Ga4Te3S (P3m1, no. 156), (0001)-plane biaxial strain: -1% by PBE+D3(BJ) → volume 27.4 Å³/atom
2H-ZnSe, (0001)-plane biaxial strain: +0.75% by DFT-LDA → computed band gap 1.11 eV; vs experiment: unstrained ZnSe (wurtzite, P63mc): band gap 2.83 eV (300 K, direct)
Ti2CN (Cmmm, no. 65) by r²SCAN → lattice constant a 4.285 Å, lattice constant b 12.86 Å, lattice constant c 4.281 Å, density 5.144 g/cm³, mean distance to the nearest neighbour 2.125 Å, shortest distance from N to its first shell of neighbours 2.130 Å
In10GaSn (C2), +1.2% biaxial strain in the (001) plane by GGA-PBE → longest distance from Ga to its first shell of neighbours 3.460 Å, strain normal to the (001) plane -1.983 %
HfW2NbO8 (P2/m) by GGA-PBEsol → density 9.147 g/cm³, mean distance to the nearest neighbour 1.991 Å, lattice constant a 4.920 Å, lattice constant b 2.879 Å, lattice constant c 9.833 Å, β of the conventional cell 90.89 °
Al4TeSeS2 (R3m) by PBE+D3(BJ) → mean electron mass 0.44 m_e
InSc2N3 (P-3m1, no. 164), fixed Sc2GaN3 cell by GGA-PBEsol → lowest optical phonon at the zone centre (negative if imaginary) 152.8 cm⁻¹, mean electronic relative permittivity 9.293, long-wavelength refractive index (mean over directions) 3.049
CuScTe2 (P3m1, no. 156) by SevenNet-l3i5 (machine-learned potential) (remark: without LO-TO splitting) → top optical phonon 233 cm-1